First-principles data

When ZnCd₄Mg₂Se₇ (R3m, rhombohedral) (+1% [0001] uniaxial strain) is calculated with GGA-PBEsol, the CBM effective mass is 0.09 mₑ. When GeSi₂O₆ (C222, orthorhombic) (biaxial ε∥ = -1%, (100) plane) is calculated with DFT-LDA, the CBM effective mass is 0.70 mₑ. When a sheet of PdTe2 (+1% biaxial strain in its plane) is calculated with GLLB-SC, the CBM effective mass is 0.49 mₑ. When AlGaO₃ (R3m, rhombohedral) (biaxial ε∥ = -0.8%, (112̄0) plane) is calculated with GGA-PBEsol, the CBM effective mass is 0.29 mₑ. When MoWS₂Se₂ (P6̄m2, hexagonal) is calculated with r²SCAN, the CBM effective mass is 0.50 mₑ. We ran GGA-PBE on AuNaF₄ (I4/mcm, tetragonal) (biaxial ε∥ = +1%, (110) plane) (remark: doubtful) and found that its CBM effective mass is 2.68 mₑ. We ran PBE+U on SnCSi₂O₈ (Immm, orthorhombic) and found that its CBM effective mass is 0.38 mₑ. We ran vdW-DF-C09 on TiHfSr₂O₆ (Amm2, orthorhombic) (remark: doubtful) and found that its CBM effective mass is 1.98 mₑ.